Co5Si in P-62m / vdW-DF-C09 / density of states within about 0.2 eV of the Fermi level 1.367 states/eV per atom / spin polarisation near the Fermi level -49.33 % / largest spin moment on one atom 1.214 μB
Au2ScInS4 in P2221 / DFT-PBEsol / calculated band gap 1.08 eV
RbTl2TaSe4 in I-42m / rVV10 (remark: doubtful: it includes the strain energy of another functional's geometry) / formation energy -0.76 eV/atom
ZrNb3Fe in R3m / DFT (r2SCAN) / volume 17.0 Å³/atom
Ti2GeN in P63/mmc / SevenNet-l3i5 (machine-learned potential) / elastic constant C44 64.99 GPa / Poisson's ratio (Hill average) 0.304 / longitudinal speed of sound in a polycrystal 6.636 km/s / transverse speed of sound in a polycrystal 3.518 km/s / elastic Debye temperature 498.8 K
Ca3SnO5 in I4/mcm / DFT (r2SCAN) / volume 14.0 Å³/atom
BaRu2AsP in I4mm / BLYP / density of states within about 0.2 eV of the Fermi level 0.355 states/eV per atom
Li2MnSnSe4 in I-4 / PET-OMat-S (machine-learned potential) / bulk modulus 30 GPa